DFT results

ordered Hf0.5Zr0.5O2 (space group Pc), Sc_{Hf}-N_{O}, polar orthorhombic phase, Hf and Zr in alternate (001) planes, charge 0, at a 3-fold site of O, C1 symmetry
functional: HSE06 at r2SCAN's lattice
length of the defect's N-O bond: 1.487 Å